Calculated properties

* bare Si(100) p(2x2) slab with tilted dimers, one impact of a neutral 25 eV H atom, normal incidence, impact line 1.79 Å from a top Si atom and 0.84 Å from another Si atom 1.4 Å below the top, slab at 0 K, at peak force on the projectile: DFT (r2SCAN) (remark: not checked against measurements; the pseudopotentials make the closest collision's repulsion too low; one trajectory, not a mean) potential energy (relative to the slab at rest and the projectile far away) 20.61 eV